Simulation summary

We ran HSE06-D3//r2SCAN+rVV10 on SiMe3(OH) adsorbed on α-quartz SiO2(0001) with 9.7 geminal silanols per nm² (adsorbed as the whole molecule, 0.70 per square nanometre) (remark: the same calculation in r2SCAN+rVV10 missed its lab check) and found that its E_ads (negative for stable adsorption) is -0.81 eV.